We ran r2SCAN meta-GGA on interstitial H at the coherent interface of C54 TiSi2(001) with O-terminated α-quartz SiO2(0001) (one solute atom per 0.59 nm², matched at 1:1 surface cells, rotated by 0.1°, SiO2 strained by -2.9% and -3.4%, with a the shortest axis and c the longest) (remark: not checked against measurements; an idealized interface, with no sites tried inside the SiO2) and found that its segregation energy from an interstitial site in bulk TiSi2 (negative if bound) (most stable site) is -0.58 eV.

We ran r2SCAN meta-GGA on interstitial F at the C54-TiSi$_{2}$(001)/Ti-terminated TiN(111) coincidence interface (most stable interstitial site, one solute atom per 1.38 nm², matched at 7:19 surface cells, rotated by 4.2°, TiN strained by -3.1% and -3.6%, with a the shortest axis and c the longest) (remark: not checked against measurements; an idealized interface, with no sites tried inside the TiN; may not be fully relaxed; the host has moments that may be an artifact; the interface was relaxed in a higher electronic state) and found that its segregation energy from an interstitial site in bulk TiSi2 (negative if bound) is -2.93 eV.

We ran RPBE on the B interstitial in the (011) twin boundary of TiSi$_{2}$ with the C54 structure (one solute atom per 1.13 nm², with a the shortest axis and c the longest) (remark: not checked against measurements) and found that its segregation energy from an interstitial site in bulk TiSi2 (negative if bound) (most stable site) is -0.10 eV.